crystal, space group, system, functional, remark, result
InVCl4, #15, -, r2SCAN+SOC, -, "orbital moments (spins along [3 0 −1], V) -0.037 μB"
GeNb2O6, #9, -, DFT (r2SCAN), -, hole polaron mass 5.4 m_e
RbAuBr2Cl, #12, -, r2SCAN+rVV10 shifted to the HSE06 gap, -, onset of direct absorption at 10 per μm 1.04 eV
Co2Ni8Ge, #12, -, r2SCAN+SOC, -, "orbital moments (spins along [0.87 0 1], Co) 0.086 μB"
Cs2YHg3F12, R-3m, -, DFT (r2SCAN), -, field gradient Vzz (Hg) -5.40 ×10²¹ V/m²; field gradient's asymmetry (Hg) 0.79; quadrupole coupling size (Hg) 50.5 MHz; highest NQR line (Hg) 27.8 MHz
BaAs2O6, #15, "Ba_i, at the chemical potential limit most favorable to the defect", r2SCAN with HSE06 band edges, further charges may be stable, formation energy with Fermi level in mid gap 4.10 eV
Y6CSe2, #14, -, r2SCAN+rVV10, -, states at Fermi level 0.56 per eV per atom; unenhanced Sommerfeld coefficient 11.88 mJ/(mol K²)
TlFe2S3, P21/m, -, DFT (r2SCAN), -, slowest magnon speed 3.4 km/s
Cs3KAu2O, #71, 197Au Mössbauer resonance, DFT (r2SCAN), -, quadrupole splitting (Au) -0.24 mm/s; field gradient Vzz (Au) -2.12 ×10²¹ V/m²; field gradient's asymmetry (Au) 0.67
Ca2Ir3Zn, #166, -, DFT (r2SCAN), -, quadrupole coupling size (Ir) 512 MHz; highest NQR line (Ir) 271 MHz
Rb3Na2GaF9, P-3m1, -, hybrid DFT (HSE06), -, sizes of the largest moments within atomic spheres (F) 0.34 μB
YSc3O6, #206, "Cl_O, at the chemical potential limit most favorable to the defect", r2SCAN with HSE06 band edges, further charges may be stable, formation energy with Fermi level in mid gap 0.40 eV
Sr4Zn3, #166, -, DFT (r2SCAN), -, plasma frequency 1.98 eV; rms Fermi velocity 2.89 ×10⁵ m/s; resistivity times mean free path 39.2 ×10⁻¹⁶ Ω m²; lowest plasma frequency 1.82 eV; highest plasma frequency 2.06 eV; resistivity times mean free path along best axis 36.7 ×10⁻¹⁶ Ω m²
BaRhIrSb2, #119, -, r2SCAN+rVV10, -, field gradient Vzz (Ir) 1.97 ×10²¹ V/m²; field gradient's asymmetry (Ir) 0.00
gamma-GaSe, -, "V_Se, Wyckoff position 3a (0, 0, 0.48)", DD-RSH-CAM, further charges may be stable, emission width at 300 K (hole capture at charge -1) 0.37 eV
MnInAlSe4, #82, -, r2SCAN+rVV10, -, "rms displacement at 298 K (Se, c) 0.117 Å; rms displacement at 298 K (Se, perpendicular to c) 0.116 Å"